Y,Si-codoped t-HfO2 (P42/nmc) with 6.25% Y and 3.12% Si on the cation sublattice and 1.56% of O sites vacant for charge compensation, zero stress, one Hf29Y2SiO63 special quasirandom structure (SQS)
functional: HSE06 hybrid DFT
remark: not checked against measurements; the tetragonal cell is distorted, and is tetragonal only on average
theoretical electronic band gap (counting any defect levels): 5.98 eV

amorphous Al2O3 with 7.2×10¹⁴ OH/cm², Mo(CO)6 adsorbed on a full inhibitor layer of bis(dimethylamino)dimethylsilane (bound by SiMe2(NMe2)2 + H* → SiC4H12N* + C2H7N; 1.8 per nm²), 10 Pa gas pressure, 1.11 nm² cell
functional: transition-state theory on rev-vdW-DF2//r2SCAN+rVV10
remark: not checked against measurements; one patch of a glass that a learned potential made; the slab has a lower form; with estimated vibrations
log₁₀ of the equilibrium fractional surface coverage of the undissociated molecule at 250 °C, reactions excluded: -9.2

a-In–Ga–Zn–O with cation ratio In:Ga:Zn = 10:1:1, O atom (bonded to 3 In; 2.87 Å from the defect) at interstitial H (charge +1; as a hydroxyl; nearest metals In at 2.7 Å, In at 2.7 Å, In at 2.8 Å, In at 2.8 Å and In at 2.9 Å)
functional: r2SCAN meta-GGA
remark: not checked against measurements; a learned potential made the glass; without the cell's charged background, about 0.2 eV higher per unit of positive charge; with the core hole its sign may differ
initial-state O 1s core-level binding energy shift relative to the O average in the defect-free film: 0.21 eV
ΔE_B(O 1s, initial state) with respect to the same site in the defect-free cell: 0.13 eV

amorphous InGaZnO4, O atom (bonded to 3 In; 2.90 Å from the defect) at interstitial H (charge +1; as a hydroxyl; nearest metals In at 2.4 Å, In at 2.6 Å, Ga at 2.9 Å, In at 3.0 Å and Ga at 3.1 Å)
functional: HSE06 on r2SCAN geometries
remark: such values missed their lab check; a learned potential made the glass
¹⁷O quadrupolar coupling constant C_Q: 5.39 MHz

diamond cubic Si (Fd-3m), B on Si's site next to interstitial Mn, charge 0, spin 2, about Cs symmetry, nucleus: Mn with 1 B at 2.25 Å and 9 Si at 2.41 to 2.81 Å, part of the defect and with the most spin
functional: HSE06 hybrid DFT
remark: transition-metal guests' couplings missed their lab check; the orbital term is left out, and may be large
⁵⁵Mn isotropic hyperfine coupling constant: -108 MHz
⁵⁵Mn anisotropic hyperfine coupling b (A∥ = a + 2b): -11.1 MHz

Sn3AlZr5 (No. 193), DFT-r2SCAN optimised crystal structure
functional: r2SCAN + spin-orbit coupling + Boltzmann transport with a constant mean free path
remark: the same calculation in r2SCAN missed its lab check; so anisotropic that a polycrystal's value can lie far from the mean
ordinary R_H at 295 K (H ∥ a, low-field limit, negative if electron-like): -0.387 ×10⁻¹⁰ m³/C
R_H (ordinary, B → 0, B ∥ c, T = 295 K, negative if electron-like): 5.34 ×10⁻¹⁰ m³/C
orientation-averaged normal Hall coefficient at 295 K (low field, negative for n-type conduction): 1.52 ×10⁻¹⁰ m³/C

pristine AlN (10-10) facet, surface Al atom (bonded to 3 N, and to O of the adsorbate; 0.1 Å below the adsorbate-free surface's top heavy atom) beside intact adsorbed H2O2, at a coverage of 1.08/nm²
functional: HSE06 ΔSCF on r2SCAN+rVV10 geometries
remark: its lab check passed, but had no case like this; its calibration, in a metal, may not carry over; at best metastable, as a reacted form is lower
Al 2p3/2 core-electron binding energy (CEBE) from the adsorbate-free substrate's vacuum level on a scale anchored to one measured line: 78.00 eV

ScCl (No. 166)
functional: RPBE//rev-vdW-DF2
remark: not checked against measurements; open d shells are described poorly without a U
ΔH_f(298 K) from Sc(s) and Cl2(g, 1 bar), harmonic approximation: -1.358 eV per atom